ωB97M-V//r²SCAN+rVV10 predicts that atomic Br adsorbed on hydroxylated monoclinic HfO2(-111), with 2.3 terminal OH and 2.3 bridging OH per nm² (areal density of adsorbates: 0.76 nm⁻²) (remark: not checked against measurements) has a binding energy to the surface (negative if bound) of -0.67 eV and an E(adsorbate/surface) − E(surface) − ½E(Br2) of 0.35 eV.
ωB97M-V//r²SCAN+rVV10 gives EtSH adsorbed on bare β-Si3N4(0001) (0.67 intact molecules per nm²) (remark: not checked against measurements; the surface is metastable, as it has a lower form; at best metastable, as a reacted form is lower in r2SCAN+rVV10) a binding energy to the surface (negative if bound) of -1.93 eV.
rev-vdW-DF2//r²SCAN+rVV10 gives PhEt adsorbed on α-cristobalite SiO2(101) with 4.9 single silanols per nm² (0.61 intact molecules per nm²) (remark: the same calculation in r2SCAN+rVV10 missed its lab check) a binding energy to the surface (negative if bound) of -0.59 eV.
ωB97M-V//r²SCAN+rVV10 predicts that adsorption of Cu(acac)2 on hydroxylated α-Al2O3(0001) carrying 15.3 bridging OH per nm² (0.73 intact molecules per nm²) (remark: not checked against measurements) has a binding energy to the surface (negative if bound) of -2.05 eV.
HSE06-D3//r²SCAN+rVV10 predicts that SiH3(NMe2) adsorbed on Si(100)-(2×1), with one NH2 and one H on each dimer, and every NH2 on the same side of the row (0.85 intact molecules per nm²) (remark: not checked against measurements) has a binding energy to the surface (negative if bound) of -0.47 eV.
RPBE-D3//r²SCAN+rVV10 predicts that atomic H adsorbed on fluorinated rutile TiO2(110), with 5.2 terminal F and 5.2 bridging F per nm² (areal density of adsorbates: 0.87 nm⁻²) (remark: not checked against measurements; a self-trapped state could be lower; the gap nearly closes, so it's sensitive to the cell and method; depends on the slab's thickness; the surface is metastable, as it has a lower form) has a binding energy to the surface (negative if bound) of -2.79 eV and an E(adsorbate/surface) − E(surface) − ½E(H2) of -0.50 eV.
rev-vdW-DF2//r²SCAN+rVV10 gives HfCp(NMe2)3 adsorbed on hydroxylated hexagonal La2O3(0001), with 10.0 OH per nm² (0.83 intact molecules per nm²) (remark: not checked against measurements; one of several forms of this termination; the surface is metastable, as it has a lower form) a binding energy to the surface (negative if bound) of -0.98 eV.
RPBE-D3//r²SCAN+rVV10 gives HNEt2 adsorbed on Si0.5Ge0.5(100)-(2×1), with one H on each dimer atom (0.82 intact molecules per nm²) (remark: not checked against measurements; one random arrangement of the alloy) a binding energy to the surface (negative if bound) of -0.36 eV.